Computed values

DFT-HSE06 predicts that AgCoPtSc (space group Pmmm) (remark: doubtful) has a volume of 16.2 Å³/atom.
DFT-r2SCAN predicts that BiGe2SbSe5 (space group Cm) has a volume of 27.6 Å³/atom.